Calculated properties

Task: estimate the ωB97X-D3(BJ) result for gas-phase ligand exchange between VCl4 and SiH2Cl2 to form VHCl3 and SiHCl3.
Answer: entropy of activation at 298 K and 1 bar (doublet pathway, from separated reactants) -161.3 J/(mol K) and zero-point energy of the doublet transition state relative to the separated reactants 4.5 kJ mol⁻¹

Task: estimate the ωB97X-D3(BJ) result for the gas-phase protolysis TiCl4 + HBr → TiBrCl3 + HCl.
Answer: activation entropy ΔS‡ at 298 K and 1 bar for the singlet pathway from isolated reactants -125.8 J/(mol K) and change in zero-point energy on going from the free reactants to the singlet transition state -2.8 kJ mol⁻¹

Q: What does ωB97X-D3(BJ) give for the protolytic cleavage of a ligand from MoF6 by CH3C(O)OH yielding Mo(CH3C(O)O)F5 and HF in the gas phase?
A: The activation entropy ΔS‡ at 298 K and 1 bar for the singlet pathway from isolated reactants is -163.7 J/(mol K) and the change in zero-point energy on going from the free reactants to the singlet transition state is 1.7 kJ mol⁻¹.

Task: estimate the ωB97X-D3(BJ) result for the gas-phase reaction SiF2I2 + HI → SiFI3 + HF.
Answer: activation entropy ΔS‡ at 298 K and 1 bar for the singlet pathway from isolated reactants -151.7 J/(mol K) and change in zero-point energy on going from the free reactants to the singlet transition state 4.6 kJ mol⁻¹

Q: What does ωB97X-D3(BJ) give for the gas-phase protolysis TaH2F3 + H2 → TaH3F2 + HF?
A: The activation entropy ΔS‡ at 298 K and 1 bar for the singlet pathway from isolated reactants is -116.9 J/(mol K) and the change in zero-point energy on going from the free reactants to the singlet transition state is 12.8 kJ mol⁻¹.

Q: What does ωB97X-D3(BJ) give for the gas-phase protolysis Ta(N(CH3)2)5 + CH3CH(CH3)OH → Ta(CH3CH(CH3)O)(N(CH3)2)4 + HN(CH3)2?
A: The activation entropy ΔS‡ at 298 K and 1 bar for the singlet pathway from isolated reactants is -219.3 J/(mol K) and the change in zero-point energy on going from the free reactants to the singlet transition state is 2.4 kJ mol⁻¹.